{"compound": "LiMoO2", "space_group": "Fd-3m", "method": "r2SCAN+U+rVV10", "net magnetic moment [μB per atom]": 0.0}
{"compound": "ScSeCl", "space_group": "Pmmn", "method": "PBE", "net magnetic moment [μB per atom]": 0.0}
{"compound": "Y2Pt3Be2 intermetallic", "space_group": "Pbam", "method": "r2SCAN", "net magnetic moment [μB per atom]": 0.0}
{"compound": "cubic EuNbO3", "method": "r2SCAN", "net magnetic moment [μB per atom]": 1.4}
{"compound": "Ru4Rh3Pt9 intermetallic", "space_group": "Pm-3m", "method": "r2SCAN", "net magnetic moment [μB per atom]": 0.0}
{"compound": "holmium oxide (Ho2O3)", "space_group": "C2/m", "method": "PBE", "remark": "4f moments left out", "net magnetic moment [μB per atom]": 0.0}
{"compound": "CsAl2F7", "space_group": "Pmma", "method": "r2SCAN+rVV10", "net magnetic moment [μB per atom]": 0.0}
{"compound": "LuBiSe3", "space_group": "P21/m", "method": "vdW-DF3-opt2", "net magnetic moment [μB per atom]": 0.0}